DFT results

We ran BLYP on the (100) facet of Ti4Co (I4/m) (10.5 Å thick film) and found that its calculated band-gap energy is 0.00 eV.
When Au3Ag2Zn2 (C2/m) is calculated with HSE06 hybrid DFT, the calculated band-gap energy is 0.00 eV.
We ran HSEsol on MnCuGa (P-6m2) and found that its calculated band-gap energy is 0.00 eV.
We ran HISS+SOC on a (100) surface slab of Ni2InSn2 (~9 Å slab cut parallel to {100} of the tetragonal parent structure, with Bi occupying the outermost Sn sites) and found that its calculated band-gap energy is 0.00 eV.
When Ga2AlB2P5 (Cm) is calculated with DFT (PBEsol), the calculated band-gap energy is 0.58 eV.
When Rb2PBr5 (I4mm) is calculated with mBEEF, the calculated band-gap energy is 2.69 eV.
When AuCu3 (Pmmm) is calculated with HSE06 hybrid DFT, the calculated band-gap energy is 0.00 eV. Experimentally, AuCu3 (Fm-3m) has a band gap of 0 eV (a metal, no gap).
We ran B3LYP on BaSrInGaO5 (Cm) and found that its calculated band-gap energy is 3.39 eV.
When RuNi4Al5 (P4/m) is calculated with SCAN+rVV10, the calculated band-gap energy is 0.00 eV.
When TaCo2B4 (Immm) is calculated with HISS, the calculated band-gap energy is 0.00 eV.
When Sr2HgAsSb (Cmc21) is calculated with SCAN (remark: doubtful: the gap is so narrow that the bands may be crossed or inverted), the calculated band-gap energy is 0.03 eV.
We ran rVV10 on MoO2Cl2 (Pmc21) and found that its calculated band-gap energy is 2.01 eV.